Calculated properties

| formula | symmetry | functional | calculated bandgap energy [eV] |
|---|---|---|---|
| Ca₂₄Ru₅WO₃₆ | No. 2 | HSE06 | 0.25 |